{"formula": "La1 O6 Sc2 Y1", "sg": "Cm, #8", "case": "+0.75% [100] uniaxial strain", "xc": "TPSS", "calculated smallest direct gap [eV]": 3.612}